CaH2PbO2Br2 (No. 8), S at the O position (S_O) (3-fold site), substituted fraction x = 1/8; PBEsol; substitutional energy 3.04 eV